Computed values

| crystal | space group | functional | result |
|---|---|---|---|
| La<sub>3</sub>AgSnSe<sub>7</sub> | P6<sub>3</sub> | r²SCAN+rVV10 and r²SCAN | 11 component of the elastic stiffness tensor in Voigt notation 93.4 GPa; 12 component of the elastic stiffness tensor in Voigt notation 31.0 GPa; 13 component of the elastic stiffness tensor in Voigt notation 42.5 GPa; 33 component of the elastic stiffness tensor in Voigt notation 81.8 GPa; 44 component of the elastic stiffness tensor in Voigt notation 29.5 GPa |
| defect chalcopyrite CdIn2Te4 | I-4 | r²SCAN+rVV10 and r²SCAN | 16 component of the elastic stiffness tensor in Voigt notation 0.2 GPa |
| Ca<sub>2</sub>InGaS<sub>5</sub> | Cmc2<sub>1</sub> | r2SCAN | 44 component of the elastic stiffness tensor in Voigt notation 27.0 GPa; 55 component of the elastic stiffness tensor in Voigt notation 33.6 GPa; 66 component of the elastic stiffness tensor in Voigt notation 28.7 GPa |
| ScTaIr2Sb2 | Pmn21 | r2SCAN | 11 component of the elastic stiffness tensor in Voigt notation 269 GPa; 12 component of the elastic stiffness tensor in Voigt notation 104 GPa; 13 component of the elastic stiffness tensor in Voigt notation 119 GPa; 22 component of the elastic stiffness tensor in Voigt notation 260 GPa; 23 component of the elastic stiffness tensor in Voigt notation 116 GPa; 33 component of the elastic stiffness tensor in Voigt notation 255 GPa |
| La<sub>2</sub>Hf<sub>2</sub>O<sub>7</sub> | Cmc2<sub>1</sub> | r2SCAN | 11 component of the elastic stiffness tensor in Voigt notation 345 GPa; 12 component of the elastic stiffness tensor in Voigt notation 73.0 GPa; 13 component of the elastic stiffness tensor in Voigt notation 103 GPa; 22 component of the elastic stiffness tensor in Voigt notation 140 GPa; 23 component of the elastic stiffness tensor in Voigt notation 49.9 GPa; 33 component of the elastic stiffness tensor in Voigt notation 203 GPa |
| monoclinic Cu<sub>2</sub>SiS<sub>3</sub> | - | r2SCAN | 44 component of the elastic stiffness tensor in Voigt notation 34.9 GPa; 55 component of the elastic stiffness tensor in Voigt notation 32.8 GPa; 66 component of the elastic stiffness tensor in Voigt notation 42.8 GPa; 15 component of the elastic stiffness tensor in Voigt notation 12.7 GPa; 25 component of the elastic stiffness tensor in Voigt notation -14.3 GPa; 35 component of the elastic stiffness tensor in Voigt notation -1.1 GPa |
| LaSiBO5 | P31 | r2SCAN | 11 component of the elastic stiffness tensor in Voigt notation 225 GPa; 12 component of the elastic stiffness tensor in Voigt notation 78.9 GPa; 13 component of the elastic stiffness tensor in Voigt notation 123 GPa; 33 component of the elastic stiffness tensor in Voigt notation 275 GPa; 44 component of the elastic stiffness tensor in Voigt notation 70.1 GPa; 14 component of the elastic stiffness tensor in Voigt notation -3.9 GPa |
| CuFe<sub>5</sub>O<sub>8</sub> | F-43m | PBEsol+U | 11 component of the elastic stiffness tensor in Voigt notation 238 GPa; 12 component of the elastic stiffness tensor in Voigt notation 138 GPa; 44 component of the elastic stiffness tensor in Voigt notation 71.3 GPa |
| ZnBeTe<sub>2</sub> | Pna2<sub>1</sub> | r²SCAN+rVV10 and r²SCAN | 11 component of the elastic stiffness tensor in Voigt notation 102 GPa; 12 component of the elastic stiffness tensor in Voigt notation 38.0 GPa; 13 component of the elastic stiffness tensor in Voigt notation 25.2 GPa; 22 component of the elastic stiffness tensor in Voigt notation 104 GPa; 23 component of the elastic stiffness tensor in Voigt notation 25.8 GPa; 33 component of the elastic stiffness tensor in Voigt notation 123 GPa |
| Zn<sub>3</sub>InAlSe<sub>6</sub> | R3 | r²SCAN+rVV10 and r²SCAN | 11 component of the elastic stiffness tensor in Voigt notation 78.6 GPa; 12 component of the elastic stiffness tensor in Voigt notation 34.5 GPa; 13 component of the elastic stiffness tensor in Voigt notation 24.4 GPa; 33 component of the elastic stiffness tensor in Voigt notation 104 GPa; 44 component of the elastic stiffness tensor in Voigt notation 21.6 GPa; 14 component of the elastic stiffness tensor in Voigt notation 0.0 GPa |
| Cu<sub>4</sub>ZnFeGe<sub>2</sub>S<sub>8</sub> | Amm2 | r²SCAN and HSE06 | 11 component of the elastic stiffness tensor in Voigt notation 145 GPa; 12 component of the elastic stiffness tensor in Voigt notation 40.0 GPa; 13 component of the elastic stiffness tensor in Voigt notation 67.2 GPa; 22 component of the elastic stiffness tensor in Voigt notation 145 GPa; 23 component of the elastic stiffness tensor in Voigt notation 67.2 GPa; 33 component of the elastic stiffness tensor in Voigt notation 112 GPa |
| Ca<sub>3</sub>Mo<sub>2</sub>O<sub>7</sub> | Cc | r²SCAN+U and HSE06 | 44 component of the elastic stiffness tensor in Voigt notation 93.1 GPa; 55 component of the elastic stiffness tensor in Voigt notation 67.7 GPa; 66 component of the elastic stiffness tensor in Voigt notation 67.5 GPa; 15 component of the elastic stiffness tensor in Voigt notation 6.3 GPa; 25 component of the elastic stiffness tensor in Voigt notation -4.2 GPa; 35 component of the elastic stiffness tensor in Voigt notation -1.8 GPa |
| CaBi<sub>2</sub>PdO<sub>6</sub> | R3 | r2SCAN | 11 component of the elastic stiffness tensor in Voigt notation 157 GPa; 12 component of the elastic stiffness tensor in Voigt notation 122 GPa; 13 component of the elastic stiffness tensor in Voigt notation 62.7 GPa; 33 component of the elastic stiffness tensor in Voigt notation 114 GPa; 44 component of the elastic stiffness tensor in Voigt notation 42.0 GPa; 14 component of the elastic stiffness tensor in Voigt notation -9.0 GPa |
| Sr<sub>2</sub>SnS<sub>4</sub> | Ama2 | r²SCAN+rVV10 and r²SCAN | 44 component of the elastic stiffness tensor in Voigt notation 18.9 GPa; 55 component of the elastic stiffness tensor in Voigt notation 15.8 GPa; 66 component of the elastic stiffness tensor in Voigt notation 21.8 GPa |
| Hf(H<sub>2</sub>PO<sub>4</sub>)(PO<sub>4</sub>)·2H<sub>2</sub>O | P2<sub>1</sub> | r²SCAN+rVV10 and r²SCAN | 44 component of the elastic stiffness tensor in Voigt notation 4.7 GPa; 55 component of the elastic stiffness tensor in Voigt notation 10.6 GPa; 66 component of the elastic stiffness tensor in Voigt notation 14.6 GPa; 15 component of the elastic stiffness tensor in Voigt notation 3.9 GPa; 25 component of the elastic stiffness tensor in Voigt notation 6.8 GPa; 35 component of the elastic stiffness tensor in Voigt notation 1.9 GPa |
| lisiguangite (BiCuPtS<sub>3</sub>) | - | r2SCAN | 44 component of the elastic stiffness tensor in Voigt notation 19.9 GPa; 55 component of the elastic stiffness tensor in Voigt notation 39.6 GPa; 66 component of the elastic stiffness tensor in Voigt notation 41.6 GPa |